{"compound": "pristine AlN(10-10)", "system": "surface Al atom (bonded to 3 N, and to N of the adsorbate; level with the adsorbate-free surface's top heavy atom) beside reacted SiMe3(NHSiMe3) (split into C5H16NSi2 (on Al and N) and CH3 (on Al)), coverage 0.59 per nm²", "method": "r²SCAN on r²SCAN+rVV10 geometries", "remark": "other products may be lower", "atoms-in-molecules (AIM) charge on Al in the ground state [e]": 2.40, "Bader charge of Al with the core hole (hole charge included) [e]": 2.69}
{"compound": "clean α-Al2O3(0001)", "system": "surface Al atom (bonded to 3 O, and to Cl of the adsorbate; 0.4 Å above the adsorbate-free surface's top heavy atom; one of 2 alike) beside intact adsorbed AlMeCl2, coverage 0.73 per nm²", "method": "r²SCAN on r²SCAN+rVV10 geometries", "atoms-in-molecules (AIM) charge on Al in the ground state [e]": 2.46, "Bader charge of Al with the core hole (hole charge included) [e]": 2.88}
{"compound": "bare Al(111) surface", "system": "surface Al atom (bonded to 6 Al, and to C of the adsorbate; 0.6 Å above the adsorbate-free surface's top heavy atom) beside the adsorbed product of the step AlMe2(OiPr) → AlMe(OiPr)* + Me*, coverage 0.91 per nm²", "method": "r²SCAN on r²SCAN+rVV10 geometries", "remark": "the product may have lower forms", "atoms-in-molecules (AIM) charge on Al in the ground state [e]": 1.00, "Bader charge of Al with the core hole (hole charge included) [e]": -0.28}